First-principles data

r²SCAN with HSE06 band edges run on Bi2Sr2O7 (Imma, No. 74), Cl incorporated on the O sublattice (ClO), 8h position, fractional coordinates 0, 0.09, 0.27 (remark: further charges may be stable) finished: transition level above valence band (+1/0) = 1.66 eV
r²SCAN with HSE06 band edges run on dolomite CaMgC2O6 (R-3, No. 148), Co incorporated on the Mg sublattice (CoMg) finished: transition level above valence band (+2/+1) = 0.34 eV